| formula | space group | system | theory | remark | m_e* [m₀] |
|---|---|---|---|---|---|
| Pb₂SSe₃Sn₂ | P3m1, trigonal | - | DFT-LDA | - | 0.29 |
| CNbO₈Rb₃ | Cm, monoclinic | - | r2SCAN meta-GGA | doubtful | 2.38 |
| Ga₄Se₃Te | Cm, monoclinic | - | PBEsol+D3 | - | 0.14 |
| SSe₃Si₂ | C2/m, monoclinic | ordered C2/m structure with 50% unlike-atom pairs | r²SCAN+D3(BJ) | - | 0.78 |
| alpha-Zn2V2O7 | C2/c | at 4.5 GPa | GGA-PBEsol | - | 1.34 |
| cadmium magnesium oxide CdMgO₂ | I-42d, tetragonal | - | GGA-PBEsol | - | 0.23 |
| ClLaSe | Pmmn, orthorhombic | - | rev-vdW-DF2 | doubtful: two programs disagree under rev-vdW-DF2 | 1.95 |
| GeSbSe | C2/m, monoclinic | - | r²SCAN+D3(BJ) | doubtful: the gap is so narrow that the bands may be inverted | 0.44 |
| ClLuO₄Sb₂ | P4/mmm, tetragonal | - | BLYP+U | - | 0.30 |
| COY | C2/m, monoclinic | - | r2SCAN meta-GGA | - | 0.80 |
| magnesium tetraboride | Pnma, orthorhombic | (100)-plane biaxial strain: +1.2% | r2SCAN meta-GGA | - | 0.44 |
| RbKZnTe | F-43m | - | MGGAC | doubtful | 0.41 |